Computed values

rhombohedral ordered Mg₀.₄Zn₀.₆S (No. 160)
functional: MACE-MPA-0 (machine-learned potential)
formation energy per atom: -1.04 eV per atom

tetragonal lutetium aluminum oxide LuAlO₃ (No. 140)
functional: SevenNet-0+D3(BJ) (machine-learned potential)
formation energy per atom: -3.42 eV per atom

tetragonal ordered Zr₀.₇₅Hf₀.₂₅O₂ (No. 121)
functional: MACE-MPA-0+D3(BJ) (machine-learned potential)
formation energy per atom: -3.61 eV per atom

trigonal lanthanum lutetium oxide LaLuO₃ (No. 156)
functional: DFT-PBEsol
formation energy per atom: -3.51 eV per atom

monoclinic ordered Y₃Sc₀.₅Ga₀.₅N₄ (No. 12)
functional: PET-OMAD-S (machine-learned potential)
formation energy per atom: -1.63 eV per atom

cubic ordered Mg₀.₅Zn₀.₅Ga₂O₄ (No. 216)
functional: PW91
formation energy per atom: -2.00 eV per atom

monoclinic tantalum niobium sulfide TaNbS₅ (No. 6)
functional: PET-OMAD-S (machine-learned potential)
formation energy per atom: -0.68 eV per atom

kappa-AlCo₃C
functional: TPSS
remark: doubtful: it includes the strain energy of another functional's geometry
formation energy per atom: -0.22 eV per atom

monoclinic ordered Ga₀.₂₅Al₀.₇₅P₀.₂₅Sb₀.₅As₀.₂₅ (No. 6)
functional: DFT-PBEsol
formation energy per atom: -0.26 eV per atom

tetragonal Fe₂PtPd₉ intermetallic (No. 123)
functional: PET-OMat-S (machine-learned potential)
formation energy per atom: -0.09 eV per atom

orthorhombic AuPtAl₄ intermetallic (No. 66)
functional: DFT-PBEsol
formation energy per atom: -0.48 eV per atom

α-HAlO₂
functional: MS2
remark: doubtful: it includes the strain energy of another functional's geometry
formation energy per atom: -2.44 eV per atom
lab value: formation enthalpy = -999.4 kJ/mol (diaspore, 298.15 K)

rhombohedral Ru₆GeAs (No. 166)
functional: DFT (LDA)
formation energy per atom: 0.20 eV per atom

trigonal Ti₂Si₃C₅ (No. 156)
functional: DFT-PBE
formation energy per atom: -0.16 eV per atom

hexagonal CuSe
functional: DFT-PBE
formation energy per atom: -0.12 eV per atom
lab value: formation enthalpy = -39.5 kJ/mol (298 K)

rhombohedral ordered Sc₀.₅Al₀.₅N (No. 166), 12% unlike-species pairs, R-3m ordering
functional: DFT (LDA)
remark: doubtful: it includes the strain energy of another functional's geometry
formation energy per atom: -1.89 eV per atom

trigonal Al₃AsBi₂ (No. 156)
functional: PET-OMat-S (machine-learned potential)
formation energy per atom: -0.03 eV per atom

Ag2TiWS6 (R3)
functional: rev-vdW-DF2
remark: doubtful: it includes the strain energy of another functional's geometry
formation energy per atom: -0.61 eV per atom

TaFe2B4 (Immm)
functional: DFT-PBE
remark: doubtful: it includes the strain energy of another functional's geometry
formation energy per atom: -0.50 eV per atom

KErH2 (P-3m1)
functional: DFT (r2SCAN)
formation energy per atom: -0.29 eV per atom

orthorhombic Mn₃AuZn₂ intermetallic (No. 65)
functional: DFT-PBEsol
formation energy per atom: 0.11 eV per atom

PdAu (Pm-3m)
functional: MACE-MPA-0 (machine-learned potential)
formation energy per atom: -0.07 eV per atom

MnPtAs (P42/mmc)
functional: DFT-PBEsol
formation energy per atom: -0.10 eV per atom

monoclinic chromium rhenium sulfide CrReS₄ (No. 10)
functional: PET-OMat-S (machine-learned potential)
formation energy per atom: -0.39 eV per atom

hexagonal Ti₆ZnSn intermetallic (No. 187)
functional: DFT-PBEsol
formation energy per atom: -0.23 eV per atom

SrTiI2 (P-3m1)
functional: DFT (LDA)
remark: doubtful: it includes the strain energy of another functional's geometry
formation energy per atom: -0.88 eV per atom

monoclinic Sc₄GeO₈ (No. 12)
functional: revPBE
remark: doubtful: it includes the strain energy of another functional's geometry
formation energy per atom: -2.86 eV per atom

trigonal niobium chromium carbide NbCrC (No. 156)
functional: DFT-PBEsol
remark: doubtful: it includes the strain energy of another functional's geometry
formation energy per atom: -0.27 eV per atom

monoclinic strontium iron fluoride SrFe₂F₇ (No. 5)
functional: PBE+U
formation energy per atom: -3.09 eV per atom

rhombohedral AlGaNSb (No. 160)
functional: DFT (LDA)
formation energy per atom: -0.31 eV per atom

cubic LiPtAgGa intermetallic (No. 216)
functional: PET-OMAD-S (machine-learned potential)
formation energy per atom: -0.42 eV per atom

tetragonal strontium tin oxide SrSnO₃ (No. 127)
functional: DFT-PBE
formation energy per atom: -2.21 eV per atom